Computed values

Task: estimate the ωB97X-D3(BJ) result for gaseous HNEt2⁺ (doublet, cation of: diethylamine).
Answer: Hirshfeld spin density on the NH group 0.70